| Compound | Case | Method | Remark | Result |
|---|---|---|---|---|
| pair of neutral Ca and W atoms in vacuum | zero of energy at infinitely separated atoms, lowest electronic state obtained | scalar-relativistic MP2 | not checked against measurements; lacks spin-orbit coupling, which matters here | pair interaction energy at an interatomic distance of 1 Å 138.2 eV; pair interaction energy at an interatomic distance of 1.1 Å 87.74 eV; pair interaction energy at an interatomic distance of 1.2 Å 56.73 eV; pair interaction energy at an interatomic distance of 1.3 Å 36.63 eV; pair interaction energy at an interatomic distance of 1.4 Å 23.11 eV; pair interaction energy at an interatomic distance of 1.5 Å 14.42 eV |
| pair of neutral He and Ir atoms in vacuum | zero of energy at infinitely separated atoms, lowest electronic state obtained | scalar-relativistic r2SCAN | not checked against measurements; lacks spin-orbit coupling, which matters here | pair interaction energy at an interatomic distance of 1.2 Å 5.411 eV; pair interaction energy at an interatomic distance of 1.3 Å 3.150 eV; pair interaction energy at an interatomic distance of 1.4 Å 1.947 eV; pair interaction energy at an interatomic distance of 1.5 Å 1.359 eV; pair interaction energy at an interatomic distance of 1.6 Å 1.101 eV; pair interaction energy at an interatomic distance of 1.8 Å 0.599 eV |
| pair of neutral Mn and Rh atoms in vacuum | zero of energy at infinitely separated atoms, lowest electronic state obtained | scalar-relativistic CCSD(T) | not checked against measurements | pair interaction energy at an interatomic distance of 0.3 Å 7366.1 eV; pair interaction energy at an interatomic distance of 0.35 Å 4940.8 eV; pair interaction energy at an interatomic distance of 0.4 Å 3443.2 eV; pair interaction energy at an interatomic distance of 0.45 Å 2463.1 eV; pair interaction energy at an interatomic distance of 0.5 Å 1809.5 eV; pair interaction energy at an interatomic distance of 0.6 Å 999.2 eV |
| an isolated pair of neutral Hg and Bi atoms | lowest electronic state found, relative to the separate atoms | scalar-relativistic ωB97M-V | not checked against measurements | pair interaction energy at an interatomic distance of 0.45 Å 8520.4 eV; pair interaction energy at an interatomic distance of 0.5 Å 5971.5 eV; pair interaction energy at an interatomic distance of 0.6 Å 3197.3 eV; pair interaction energy at an interatomic distance of 0.7 Å 1838.5 eV; pair interaction energy at an interatomic distance of 0.8 Å 1098.3 eV; pair interaction energy at an interatomic distance of 0.9 Å 678.1 eV |
| pair of neutral Y and La atoms in vacuum | zero of energy at infinitely separated atoms, lowest electronic state obtained | scalar-relativistic r2SCAN | not checked against measurements; r2SCAN's free La atom has a configuration that isn't the lowest in CCSD(T) | pair interaction energy at an interatomic distance of 1.8 Å 9.870 eV; pair interaction energy at an interatomic distance of 2 Å 3.202 eV; pair interaction energy at an interatomic distance of 2.2 Å -0.027 eV; pair interaction energy at an interatomic distance of 2.4 Å -1.210 eV |
| pair of neutral Mg and Ru atoms in vacuum | zero of energy at infinitely separated atoms, lowest electronic state obtained | scalar-relativistic LDA | not checked against measurements | pair interaction energy at an interatomic distance of 0.5 Å 1019.8 eV; pair interaction energy at an interatomic distance of 0.6 Å 569.5 eV; pair interaction energy at an interatomic distance of 0.7 Å 343.2 eV; pair interaction energy at an interatomic distance of 0.8 Å 216.7 eV; pair interaction energy at an interatomic distance of 0.9 Å 138.4 eV; pair interaction energy at an interatomic distance of 1 Å 87.75 eV |
| pair of neutral H and Sb atoms in vacuum | zero of energy at infinitely separated atoms, lowest electronic state obtained | scalar-relativistic MP2 | not checked against measurements | pair interaction energy at an interatomic distance of 0.25 Å 675.4 eV; pair interaction energy at an interatomic distance of 0.3 Å 456.6 eV; pair interaction energy at an interatomic distance of 0.35 Å 316.0 eV; pair interaction energy at an interatomic distance of 0.4 Å 223.8 eV; pair interaction energy at an interatomic distance of 0.45 Å 162.5 eV; pair interaction energy at an interatomic distance of 0.5 Å 120.8 eV |
| pair of neutral Mo and Hf atoms in vacuum | zero of energy at infinitely separated atoms, lowest electronic state obtained | scalar-relativistic r2SCAN | not checked against measurements | pair interaction energy at an interatomic distance of 0.8 Å 592.2 eV; pair interaction energy at an interatomic distance of 0.9 Å 349.9 eV; pair interaction energy at an interatomic distance of 1 Å 208.3 eV |